DFT results

According to HSE06 on r2SCAN geometries, Se substituting for N at an intrinsic stacking fault (ISF) on (111) in GaN (space group F-43m) (charge state +1) (remark: not checked against measurements) has a dopant segregation energy at the site closest to the fault plane, taken from the side of the polar fault with the lower dopant energy, negative values meaning segregation is favored of 0.200 eV and a minimum segregation energy over sites near the planar fault, for the side of the polar fault on which the defect has the lower energy, negative if bound to the fault of -0.047 eV.

At the HSE06-D3(BJ) on r2SCAN+rVV10 geometries level, one C atom on free-standing monolayer h-BN with a divacancy (in its as-landed position) shows a calculated E_gap(Γ) for a sheet supercell of 70 atoms of 3.34 eV.

At the PBEsol on rescaled r2SCAN geometries level, a freestanding 0.71 nm thick membrane with (111) surface orientation, made of Au (space group Fm-3m) (3 atomic layers thick, [1-21] transport direction, T = 300 K) (remark: not checked against measurements) shows a G_ball/W of 8.39 G₀/nm, a ballistic conductance normalised to cross-sectional area of 0.919 ×10¹⁵ S/m², a ballistic G/A as a fraction of the bulk value of 1.04 and a σ/σ_bulk in the constant relaxation time approximation with τ = τ_bulk of 1.06.

At the optB88-vdW//rev-vdW-DF2 level, c-[C(C(CH2)(CH3))CHCHC(CH3)CHCH] adsorbed on Ru(10-11) (remark: the same calculation in rev-vdW-DF2 missed its lab check on binding energies) shows a harmonic ΔG_ads at 200 °C, 10 Pa of -2.40 eV, a harmonic ΔG_ads at 300 °C, 10 Pa of -2.07 eV and a harmonic ΔG_ads at 400 °C, 10 Pa of -1.74 eV.

At the optB88-vdW//rev-vdW-DF2 level, CH* on Si-terminated tetragonal WSi2(112) (supercell area of 1.24 nm²) (remark: not checked against measurements; the surface itself rearranges) shows an adlayer formation energy per adsorbate at 4.8/nm², with gaseous CH4 and H2 as reference states of 0.92 eV, an adlayer formation energy per adsorbate at 6.4/nm², with gaseous CH4 and H2 as reference states of 0.99 eV, an adlayer formation energy per adsorbate at 8.0/nm², with gaseous CH4 and H2 as reference states of 1.08 eV, an adlayer formation energy per adsorbate at 8.8/nm², with gaseous CH4 and H2 as reference states of 1.12 eV and an adlayer formation energy per adsorbate at 11.3/nm², with gaseous CH4 and H2 as reference states of 1.51 eV.

According to HSE06 on r2SCAN geometries, a Zn atom (bonded to 4 O; 3.95 Å from the defect) at interstitial H (charge +1; as a hydroxyl; nearest metals Ga at 2.4 Å, In at 2.6 Å, Ga at 2.8 Å, Ga at 2.9 Å and Zn at 3.0 Å) in InGaZnO4 with an amorphous structure (remark: such values missed their lab check; a learned potential made the glass; includes a lasting rearrangement of the glass) has a zinc-67 quadrupolar coupling C_Q of -23.4 MHz.

According to r²SCAN, a Ga atom (bonded to 4 O; to 5 O without the defect; 2.49 Å from the defect) at an O vacancy (charge 0; the missing O was bonded to 1 In and 2 Ga; nearest metals In at 1.7 Å, Ga at 1.8 Å, Ga at 2.5 Å, Ga at 3.3 Å and In at 3.4 Å) in amorphous In-Ga oxide (In:Ga = 2:1) (remark: not checked against measurements; a learned potential made the glass; includes a lasting rearrangement of the glass; with the core hole its sign may differ) has an initial-state chemical shift of the Ga 1s binding energy from its mean in the defect-free film of 0.24 eV and a Ga 1s BE shift (initial state only, same atom, defective minus pristine) of 0.25 eV.

According to harmonic transition-state theory on RPBE//rev-vdW-DF2, the reaction cyclo[CH(SiCl)CHCHCHCH]* → (Cp)* + SiCl* on Ni-terminated δ-Ni2Si(100) (axes b < a < c) has a 200 °C forward rate constant, log10(k/s⁻¹) of 7.0, a 300 °C forward rate constant, log10(k/s⁻¹) of 8.2, a 400 °C forward rate constant, log10(k/s⁻¹) of 9.0 and a log10 k_b (s⁻¹ per site, unit coverages) at 300 °C of 5.8.